First-principles data

compound & space group & case & functional & remark & work function [eV] \\
\hline
HfTi3Mn2 & P4/mmm & (110) surface, 8.5 Å film & HISS & doubtful: a missing or small moment may come from starting with too little spin, or none & 4.2 \\